Calculated properties

vdW-DF3-opt2 predicts that Rb2O [R-3m] has a net moment of 0.00 μB/atom.
DFT (r2SCAN) predicts that tetragonal HfNi2ZnSb2 [I-42d] has a net moment of 0.00 μB/atom.
DFT (r2SCAN) predicts that hexagonal Sr3Zn5Al [P-62m] has a net moment of 0.00 μB/atom.
r2SCAN+U gives Li2Co3VO8 [R-3m] a net moment of 0.00 μB/atom.
r2SCAN+U predicts that tetragonal Cs2FeF4 [I4/mmm] has a net moment of 0.00 μB/atom.
DFT (r2SCAN) predicts that tetragonal DyO(OH) [P-421m] (remark: 4f moments left out) has a net moment of 0.00 μB/atom.
DFT-PBEsol predicts that RuReO4 [P2/c] has a net moment of 0.00 μB/atom.
r2SCAN+rVV10 predicts that trigonal Ag2Sn2Te3 [P-3m1] has a net moment of 0.00 μB/atom.
r2SCAN+rVV10 predicts that hexagonal Hf3Zr2CoSb3 [P63/mcm] has a net moment of 0.00 μB/atom.
DFT-PBE predicts that orthorhombic GdNiSn [Pnma] has a net moment of 0.00 μB/atom.
DFT (r2SCAN) gives Li5AlO4 [P-4m2] a net moment of 0.00 μB/atom.
PBE+D3 gives SbBr2F [I-4] a net moment of 0.00 μB/atom.
DFT (r2SCAN) gives orthorhombic lithium magnesium orthosilicate [Pmn21] a net moment of 0.00 μB/atom.
r2SCAN+U predicts that orthorhombic Li2CrO3 [Immm] has a net moment of 0.33 μB/atom.
DFT (r2SCAN) gives hexagonal Y3Fe9Co2B4 [P6/mmm] a net moment of 0.62 μB/atom.
DFT-PBE gives tetragonal KVS2 [I-42d] a net moment of 0.50 μB/atom.
r2SCAN+D4 predicts that monoclinic PHF2 [Cm] has a net moment of 0.00 μB/atom.
r2SCAN+rVV10 predicts that triclinic AgPtF6 [P-1] has a net moment of 0.00 μB/atom.
r2SCAN+rVV10 predicts that monoclinic (H3O)KSO4 [Cc] has a net moment of 0.00 μB/atom.
DFT (r2SCAN) gives KCu2IBr2 [P-4m2] a net moment of 0.00 μB/atom.
r2SCAN+rVV10 gives cubic CrSeI [F-43m] a net moment of 1.00 μB/atom.
DFT (r2SCAN) gives triclinic Bi3O3(OH)F2 [P1] a net moment of 0.00 μB/atom.
DFT (r2SCAN) gives orthorhombic CsUSbO6 [Imma] a net moment of 0.00 μB/atom.
DFT (r2SCAN) predicts that Y2CuMnO6 [P21/c] has a net moment of 0.20 μB/atom.
DFT (r2SCAN) predicts that tetragonal NaCaRh4As4 [P4/mmm] has a net moment of 0.00 μB/atom.
DFT-PBE gives monoclinic ScCrHfO5 [Cc] a net moment of 0.00 μB/atom.
DFT (r2SCAN) gives Fe2B7 [C2/m] (remark: the magnetic order is undecided) a net moment of 0.12 μB/atom.
DFT-PBE gives rock-salt ScN [Fm-3m] a net moment of 0.00 μB/atom.
r2SCAN+U+rVV10 gives orthorhombic Ba4FeO5 [Pmmm] a net moment of 0.00 μB/atom.
DFT (r2SCAN) gives monoclinic NaBPO4F [P21] a net moment of 0.00 μB/atom.
rev-vdW-DF2 gives rhombohedral Pb3GeTe4 [R-3m] a net moment of 0.00 μB/atom.
DFT (r2SCAN) gives rhombohedral Ca5Pt9Si4 [R-3m] a net moment of 0.00 μB/atom.